Simulation summary

[HSE06 hybrid DFT] Mn1 Nb1 O6 V1 (Pca2₁, no. 29): computed band gap = 2.1 eV
[r2SCAN meta-GGA] HfTiGa2 (I41md): computed band gap = 0.0 eV
[HSE06 hybrid DFT] Ce1 Np3 O8 (Cmmm, no. 65): computed band gap = 2.0 eV
[r2SCAN meta-GGA] Co1 In8 (P-62m, no. 189): computed band gap = 0.0 eV
[r2SCAN meta-GGA] Mo2 O8 Pb1 Sr1 (I-4m2, no. 119): computed band gap = 4.0 eV
[HSE06 hybrid DFT] Cr1 F6 Rb3 (Fm-3m, no. 225): computed band gap = 6.0 eV
[HSE06 hybrid DFT] Ba1 Rh2 Si9 (C2/c, no. 15): computed band gap = 0.3 eV
[r2SCAN meta-GGA] Ag6 Au1 Pd1 (P-6m2, no. 187): computed band gap = 0.0 eV
[GW (G0W0@r²SCAN)] ScF3 (Pm-3m): computed band gap = 11.7 eV
[HSE06 hybrid DFT] Co1 O8 Re2 (P-3m1, no. 164): computed band gap = 3.8 eV
[HSE06 hybrid DFT] Cr1 S1 Se1 (P6₃mc, no. 186): computed band gap = 0.6 eV
[r2SCAN meta-GGA] Am3 Na1 O14 Sb2 Ti2 (C2/m, no. 12): computed band gap = 0.5 eV